Simulation summary

rhombohedral RbHoSe2 (0001) with a rhombohedral Ge4As2Te7 (0001) overlayer
functional: r2SCAN+rVV10
work of separation: 0.299 J/m^2
shortest nearest-neighbor distance across the interface: 3.82 Å
dipole-induced potential shift at the interface: 2.52 eV

R-3m Bi(01-12) on Fm-3m NaI(110)
functional: r2SCAN+rVV10
remark: this method failed a lab check: work of separation
work of separation: 0.277 J/m^2

P21/m V2O5(001) on Pmmn CrSBr(001)
functional: r2SCAN+rVV10
work of separation: 0.160 J/m^2
shortest nearest-neighbor distance across the interface: 3.06 Å
dipole-induced potential shift at the interface: 0.898 eV

cubic GaP (110) with a tetragonal CuAl2 (211) overlayer, fit 2
functional: r2SCAN+rVV10
remark: this method failed a lab check: work of separation
work of separation: 1.37 J/m^2

Fm-3m NaBr(100) on Ibam Na3AgO2(110)
functional: r2SCAN+rVV10
work of separation: 0.455 J/m^2
shortest nearest-neighbor distance across the interface: 2.21 Å
dipole-induced potential shift at the interface: 0.950 eV

Pm-3m ZrRu(100) on I4/mmm WSi2(001), fit 2
functional: r2SCAN+rVV10
work of separation: 5.62 J/m^2
shortest nearest-neighbor distance across the interface: 2.64 Å
CPD: -0.463 eV

P63mc ZnO(0001)A on P-3m1 MgBr2(0001)
functional: r2SCAN+rVV10
work of separation: 0.582 J/m^2
shortest nearest-neighbor distance across the interface: 1.93 Å
dipole-induced potential shift at the interface: -0.876 eV

cubic CaSe (100) with a hexagonal Sm (0001) overlayer
functional: r2SCAN+rVV10
remark: this method failed a lab check: work of separation
work of separation: 0.935 J/m^2

cubic CsPbF3 (110) with a cubic LaAlO3 (110) overlayer
functional: r2SCAN+rVV10
work of separation: 1.10 J/m^2
shortest nearest-neighbor distance across the interface: 1.84 Å
dipole-induced potential shift at the interface: 1.08 eV

orthorhombic YGe (010) with a hexagonal Mg (0001) overlayer, fit 3
functional: r2SCAN+rVV10
work of separation: 1.61 J/m^2
shortest nearest-neighbor distance across the interface: 2.67 Å
CPD: -0.558 eV

cubic Ge (110) with a monoclinic BiScO3 (010) overlayer
functional: r2SCAN+rVV10
work of separation: 1.35 J/m^2
shortest nearest-neighbor distance across the interface: 1.83 Å
dipole-induced potential shift at the interface: -1.08 eV

Pm-3m HfIr3(100) on Fm-3m CaS(100)
functional: r2SCAN+rVV10
remark: this method failed a lab check: work of separation
work of separation: 1.98 J/m^2

tetragonal YVO4 (100) with a tetragonal LuVO4 (100) overlayer
functional: r2SCAN+rVV10
work of separation: 1.68 J/m^2
shortest nearest-neighbor distance across the interface: 2.22 Å
dipole-induced potential shift at the interface: 0.143 eV

hexagonal TaSi2 (0001) with a tetragonal RuO2 (110) overlayer, fit 2
functional: r2SCAN+rVV10
work of separation: 3.22 J/m^2
shortest nearest-neighbor distance across the interface: 1.70 Å
CPD: 1.20 eV

cubic CdF2 (111) with a cubic TbMg (100) overlayer, fit 3
functional: r2SCAN+rVV10
remark: this method failed a lab check: work of separation
work of separation: 3.10 J/m^2

rhombohedral ZnSnF6 (11-20) with a tetragonal MgF2 (100) overlayer
functional: r2SCAN+rVV10
work of separation: 1.26 J/m^2
shortest nearest-neighbor distance across the interface: 1.92 Å
dipole-induced potential shift at the interface: 0.00961 eV

cubic SrTiO3 (110) with a rhombohedral CuAlO2 (01-12) overlayer
functional: r2SCAN+rVV10
work of separation: 0.823 J/m^2
shortest nearest-neighbor distance across the interface: 1.88 Å
dipole-induced potential shift at the interface: 0.861 eV

R-3m PtCoO2(0001) on P-6m2 ZrTe(11-20), fit 3
functional: r2SCAN+rVV10
work of separation: 4.38 J/m^2
shortest nearest-neighbor distance across the interface: 2.48 Å
CPD: 1.31 eV

cubic Ca3BiN (110) with a cubic LiCl (100) overlayer, fit 2
functional: r2SCAN+rVV10
work of separation: 0.483 J/m^2
shortest nearest-neighbor distance across the interface: 1.98 Å
dipole-induced potential shift at the interface: 0.629 eV

rhombohedral Ba3As2O8 (0001) with a tetragonal AgAlS2 (103) overlayer
functional: r2SCAN+rVV10
work of separation: 0.406 J/m^2
shortest nearest-neighbor distance across the interface: 2.17 Å
dipole-induced potential shift at the interface: 1.68 eV

orthorhombic RuGa2 (001) with a cubic SrCl2 (111) overlayer, fit 2
functional: r2SCAN+rVV10
work of separation: 0.545 J/m^2
shortest nearest-neighbor distance across the interface: 2.61 Å
dipole-induced potential shift at the interface: -0.559 eV

cubic Li2O (111) with a hexagonal YCu5 (0001) overlayer
functional: r2SCAN+rVV10
remark: this method failed a lab check: work of separation
work of separation: 0.766 J/m^2

tetragonal PtS (112) with a TiO2 (101) (I41/amd) overlayer
functional: r2SCAN+rVV10
work of separation: 0.822 J/m^2
shortest nearest-neighbor distance across the interface: 2.04 Å
dipole-induced potential shift at the interface: -0.536 eV

monoclinic Ta2Se3 (10-1) with a cubic NbC (100) overlayer
functional: r2SCAN+rVV10
work of separation: 0.866 J/m^2
shortest nearest-neighbor distance across the interface: 2.76 Å
CPD: -0.854 eV

cubic NaF (100) with a cubic BaNbO3 (100) overlayer
functional: r2SCAN+rVV10
remark: this method failed a lab check: work of separation
work of separation: 0.697 J/m^2

Fm-3m MgO(100) on P42/mnm NiF2(100)
functional: r2SCAN+rVV10
work of separation: 1.32 J/m^2
shortest nearest-neighbor distance across the interface: 1.96 Å
dipole-induced potential shift at the interface: -0.979 eV

orthorhombic PbZrO3 (001) with a cubic MgO (100) overlayer
functional: r2SCAN+rVV10
work of separation: 1.97 J/m^2
shortest nearest-neighbor distance across the interface: 2.09 Å
dipole-induced potential shift at the interface: -0.000901 eV

cubic Ge (110) with a rhombohedral GaF3 (10-14) overlayer
functional: r2SCAN+rVV10
work of separation: 1.02 J/m^2
shortest nearest-neighbor distance across the interface: 1.95 Å
dipole-induced potential shift at the interface: 2.63 eV

orthorhombic Bi2S3 (100) with a tetragonal SnO2 (100) overlayer
functional: r2SCAN+rVV10
work of separation: 0.412 J/m^2
shortest nearest-neighbor distance across the interface: 2.47 Å
dipole-induced potential shift at the interface: 1.22 eV

rhombohedral TeO3 (0001) with a TiSi2 (010) (Fddd) overlayer
functional: r2SCAN+rVV10
remark: this method failed a lab check: work of separation
work of separation: 5.50 J/m^2

P4/nmm NdOCl(001) on Amm2 BaTiO3(100)
functional: r2SCAN+rVV10
work of separation: 0.669 J/m^2
shortest nearest-neighbor distance across the interface: 2.63 Å
dipole-induced potential shift at the interface: -0.757 eV

cubic Cu (100) with an orthorhombic Pd7Se4 (010) overlayer
functional: r2SCAN+rVV10
work of separation: 2.64 J/m^2
shortest nearest-neighbor distance across the interface: 2.43 Å
CPD: 0.302 eV